Sm8CoGa3 in P6_3mc
functional: r²SCAN
ratio of bulk to shear moduli (K/G): 2.28
longitudinal acoustic velocity: 3.25 km/s
transverse acoustic velocity: 1.71 km/s
Debye sound velocity vD: 1.91 km/s
Debye temperature: 191 K
minimum lattice thermal conductivity κ_min: 0.42 W/(m·K)